Relaxed structures from a DFT study of Hf on Al's site next to La on Al's site in Al2O3 (R-3c)

They can include metastable forms and reference structures, such as a clean host or a free molecule. Learned potentials proposed many of the starting structures, and made any amorphous part.

A periodic cell (Al74HfLaO114, charge -1, net moment 2 μB), relaxed in r2SCAN:
190
Lattice="4.7594 10.9914 -4.332 7.1392 -9.6175 -4.332 -11.8986 -1.3739 -4.332" pbc="T T T"
O -0.728 -1.463 -11.908
O 1.652 0.121 -11.909
O -0.928 1.387 -11.892
Al 0.001 0.007 -11.075
Al 0.005 -2.737 -10.582
Al -2.372 1.377 -10.583
Al 2.383 1.368 -10.601
O 3.077 -2.853 -9.76
O -3.985 -1.279 -9.766
O 0.723 -1.254 -9.751
O 5.508 -1.258 -9.771
O 3.305 -0.025 -9.796
O 5.514 1.251 -9.81
O -1.655 2.858 -9.759
O 3.107 2.863 -9.754
O -1.672 -5.361 -9.699
O -3.849 -4.081 -9.683
O 0.913 -4.124 -9.737
O -1.64 -2.849 -9.735
O -1.454 0.003 -9.746
O -4.012 1.264 -9.749
O 0.737 1.274 -9.736
O -3.825 4.114 -9.749
O 0.928 4.121 -9.725
O -1.659 5.393 -9.741
Al 4.765 2.704 -8.966
Al -4.773 -5.472 -8.873
Al -0.012 -5.5 -8.904
Al -2.367 -1.379 -8.903
Al 2.378 -1.375 -8.927
Al 7.158 -1.386 -8.905
Al -4.751 2.742 -8.895
Al -0.015 2.758 -8.914
Al -2.374 6.878 -8.905
Al 4.793 -0.056 -8.48
Al -4.758 -8.223 -8.383
Al -2.384 -4.126 -8.404
Al 2.362 -4.128 -8.42
Al -4.751 -0.012 -8.426
Al -0.007 -0.001 -8.433
Al 9.533 0.006 -8.427
Al -2.399 4.128 -8.433
Al 2.395 4.117 -8.422
Al -4.766 8.255 -8.423
O 4.087 1.428 -7.769
O -0.925 -9.611 -7.59
O -3.106 -8.352 -7.56
O -0.732 -6.762 -7.573
O 1.447 -5.497 -7.569
O -5.495 -4.241 -7.558
O -0.732 -4.238 -7.567
O 3.989 -4.229 -7.559
O -3.087 -2.642 -7.562
O 1.632 -2.65 -7.583
O 6.393 -2.619 -7.57
O -5.604 -1.428 -7.601
O -0.919 -1.369 -7.583
O 3.843 -1.416 -7.637
O 8.607 -1.36 -7.581
O -3.109 -0.122 -7.589
O 1.654 -0.146 -7.629
O 6.431 -0.126 -7.603
O -5.458 1.499 -7.582
O -0.767 1.482 -7.613
O 8.808 1.486 -7.587
O 6.27 2.723 -7.614
O -3.3 2.75 -7.583
O -5.447 4.027 -7.568
O -0.762 4.003 -7.635
O 8.783 4.01 -7.58
O -3.12 5.621 -7.593
O -5.668 6.891 -7.555
O -0.93 6.873 -7.584
O -3.106 8.146 -7.596
O -5.499 -6.756 -7.535
O -3.305 -5.483 -7.536
O 1.483 2.753 -7.529
O 4.044 4.029 -7.546
O 1.662 5.569 -7.501
O -7.848 5.661 -7.549
O -7.942 2.893 -7.418
Al 2.478 1.271 -6.858
Al -2.37 9.632 -6.772
Al -7.14 -6.878 -6.732
Al -2.38 -6.866 -6.737
Al 2.367 -6.876 -6.746
Al -4.736 -2.766 -6.738
Al -0.017 -2.755 -6.74
Al 4.75 -2.749 -6.74
Al 9.52 -2.718 -6.709
Al 7.194 1.327 -6.746
Al -7.113 1.427 -6.727
Al -2.42 1.356 -6.742
Al -4.753 5.511 -6.731
Al -0.083 5.489 -6.723
Al 4.81 5.572 -6.741
Al 4.938 2.717 -6.352
Al 2.391 -9.616 -6.272
Al 0 -5.497 -6.255
Al -7.093 -1.37 -6.26
Al -2.384 -1.381 -6.258
Al 2.365 -1.448 -6.273
Al 7.148 -1.386 -6.252
Al -0.106 2.682 -6.291
Al -9.581 2.798 -6.256
Al -2.419 6.902 -6.261
Al 7.196 6.893 -6.25
Al 2.384 6.953 -6.272
Al -4.764 -5.503 -6.235
Al 4.719 -5.473 -6.247
Al -4.751 2.757 -6.245
O 3.429 2.233 -5.682
O 3.165 -0.072 -5.493
O 0.823 1.301 -5.517
O 5.781 1.324 -5.453
O 3.109 -8.133 -5.417
O 0.914 -6.879 -5.411
O 5.635 -6.851 -5.385
O -1.649 -5.614 -5.4
O 3.089 -5.612 -5.406
O -8.763 -3.98 -5.421
O -4.022 -4.026 -5.389
O 0.73 -4.017 -5.418
O 5.476 -4.008 -5.394
O -6.201 -2.751 -5.413
O -1.466 -2.752 -5.434
O 3.3 -2.786 -5.418
O -8.792 -1.459 -5.442
O -4.021 -1.498 -5.407
O 0.711 -1.505 -5.421
O 5.503 -1.51 -5.421
O -6.391 0.11 -5.383
O -1.682 0.1 -5.419
O -8.595 1.382 -5.42
O -3.862 1.357 -5.42
O -6.373 2.635 -5.368
O -1.732 2.609 -5.425
O -4.04 4.241 -5.406
O 0.28 4.219 -5.431
O 5.49 4.233 -5.41
O -1.577 5.583 -5.384
O 3.542 5.872 -5.438
O 0.737 6.734 -5.402
O 5.632 6.819 -5.376
O 3.114 8.419 -5.416
O 0.92 9.616 -5.424
O 7.825 -5.578 -5.302
La 2.419 4.03 -4.962
Al 4.75 -8.237 -4.561
Al -2.359 -4.119 -4.575
Al 2.369 -4.126 -4.566
Al -9.531 0.018 -4.586
Al -4.761 -0.011 -4.573
Al -0.043 -0.022 -4.565
Al 4.801 -0.03 -4.606
Al -2.395 4.137 -4.572
Al 4.772 8.249 -4.566
Al 2.388 -6.867 -4.105
Al -4.758 -2.755 -4.095
Al 4.756 -2.751 -4.087
Al 0.005 -2.729 -4.101
Al -7.135 1.372 -4.096
Al -2.404 1.382 -4.095
Hf 2.411 1.437 -4.036
Al -0.054 5.501 -4.03
Al 4.819 5.569 -4.039
O 1.67 -5.386 -3.251
O -0.909 -4.092 -3.305
O 1.66 -2.865 -3.255
O -5.478 -1.274 -3.265
O -0.8 -1.287 -3.267
O -3.316 0.004 -3.251
O 3.844 -4.125 -3.24
O -3.117 -2.864 -3.243
O 4.041 -1.266 -3.247
O 1.298 -0.136 -3.169
O 4.295 1.242 -3.219
O -5.49 1.26 -3.24
O -0.774 1.269 -3.237
O -3.14 2.859 -3.248
O -1.003 4.142 -3.203
O 1.545 5.495 -3.117
O 1.471 2.945 -2.994
Al -2.397 -1.355 -2.408
Al 2.378 -1.378 -2.402
Al -0.115 2.756 -2.322
Al -0.026 -0.017 -1.892
O -1.67 -0.09 -1.079
O 0.92 -1.379 -1.04
O 0.676 1.468 -1.018
